First-principles data

[r²SCAN] Si: silicon with 2 B added and 1 Si removed, structure 51343b: total energy change from the initial state = -0.61 eV
[PBEsol] HfO2: monoclinic HfO2 with 1 O and 4 H added, in charge state +2, structure b46388: total energy change from the initial state = -0.26 eV